Computed values

At the HSE06@PBE level, GeSn3Si2N8 (space group C2) (+1.5% biaxial strain in the (001) plane) shows a calculated electronic band gap of 2.28 eV. According to revPBE+D3(BJ), an isolated sheet of AgP2BiSe6 (+1.5% biaxial strain in its plane) has a m_h* (harmonic average over directions) of 0.720 m_e. According to PBEsol, InAsS2 (space group No. 187) has an average volume per atom of 21.8 Å3/atom. According to PET-MAD-S 1.6+D3(BJ) (machine-learned potential), Sc5InN6 (space group No. 12) has an average volume per atom of 11.4 Å3/atom. At the SevenNet-0 (machine-learned potential) level, SrCaRu2O6 (space group No. 121) (+1% uniaxial strain along [100]) shows an average volume per atom of 12.2 Å3/atom. According to PET-OMat-S (machine-learned potential), Na4Mg2SeS3 (space group No. 42) (+4.5% uniaxial strain along [010], other dimensions held) has an energy relative to the unstrained structure of 7.713 meV atom⁻¹ and an axial stress under uniaxial loading (tensile positive) of 2.033 GPa. According to PBE+D3(BJ), Cs2HgF4 (space group I4/mmm) (+3% biaxial strain in the (001) plane) has an energy relative to the unstrained structure of 7.244 meV atom⁻¹ and a mean in-plane stress σ_∥ (positive = tensile) of 1.685 GPa. At the PBEsol level, Mo6PtAl (space group No. 200) (-0.8% biaxial strain in the (110) plane) shows an energy relative to the unstrained structure of 3.029 meV atom⁻¹ and a mean in-plane stress σ_∥ (positive = tensile) of -3.816 GPa. According to GFN1-xTB (tight binding), tungsten trisulphide (WS3) (space group No. 221) has a lowest optical-branch frequency at the BZ center (negative for an imaginary mode) of 98.32 cm⁻¹. At the r2SCAN+rVV10 level, ordered GaTe0.5Se0.5 (space group No. 164) (+1.5% uniaxial strain along [1-100]) shows an average volume per atom of 27.7 Å3/atom. According to MACE-MPA-0 (machine-learned potential), YGa3N4 (space group Cmmm) (remark: without LO-TO splitting) has a highest optical phonon frequency at Γ of 633 cm⁻¹. At the r2SCAN+rVV10 level, InGaAlN3 (space group No. 8) (+1.2% biaxial strain in the (010) plane) shows a calculated electronic band gap of 1.35 eV. According to SevenNet-l3i5 (machine-learned potential), CuAuRe2O8 (space group No. 82) has a formation energy from the elements of -1.07 eV atom⁻¹. According to WC, an isolated sheet of ordered PtS0.5Te0.5 has a DOS within ~0.2 eV of E_F of 0.557 states/eV per atom. At the MACE-MPA-0 (machine-learned potential) level, Ti3V2N5 (space group No. 71) shows a formation energy from the elements of -1.50 eV atom⁻¹. At the LDA level, NaAl2NbO6 (space group No. 99) (remark: doubtful: it relaxed to a cell whose proportions differ from the given one's by over 8%) shows an electron band mass of 0.38 m_e. According to PBEsol, PdPtP (space group No. 189) has a theoretical density of 12.72 g/cc, an average distance from each atom to its closest neighbor of 2.367 Å, a unit-cell parameter a of 6.353 Å, a unit-cell parameter c of 3.725 Å and a ⟨d_NN⟩ (Pt site, 12-fold coordination) of 2.749 Å. At the PBEsol level, CABB double perovskite (-2.25% uniaxial strain along [111], other dimensions held) shows an average distance from each atom to its closest neighbor of 2.970 Å, a shortest center-to-vertex distance in the Bi coordination polyhedron of 2.826 Å and a maximum first-shell Bi–neighbour separation r_max of 2.826 Å. At the r²SCAN level, a sheet of SnHfSSe3 shows a conduction band minimum below the vacuum level of 6.15 eV. According to TPSS, BaCuGaP2 (space group I-4m2) has a formation energy from the elements of -0.61 eV atom⁻¹. At the PW91 level, potassium hexachlorostannate(IV) (K2SnCl6) (space group No. 225) shows a calculated electronic band gap of 2.45 eV. At the PBE level, In5NP2As2 (space group No. 160) shows a theoretical density of 5.210 g/cc, an average distance from each atom to its closest neighbor of 2.485 Å, a unit-cell parameter a of 4.156 Å, a unit-cell parameter c of 51.14 Å and an average distance from the In site to its first coordination shell of 2.542 Å. At the PBEsol level, Pt4HfSi3 (space group No. 6) shows a theoretical density of 13.51 g/cc, an average distance from each atom to its closest neighbor of 2.421 Å, a unit-cell parameter a of 5.555 Å, a b-axis lattice constant of 3.851 Å, a unit-cell parameter c of 6.020 Å and a ∠(a, c) of the conventional cell of 95.33 °. According to PBE, tin carbide (SnC) (space group No. 166) has a theoretical density of 6.358 g/cc, an average distance from each atom to its closest neighbor of 1.890 Å, a unit-cell parameter a of 3.578 Å, a unit-cell parameter c of 18.48 Å and a ⟨d_NN⟩ (Sn site, 3-fold coordination) of 2.242 Å.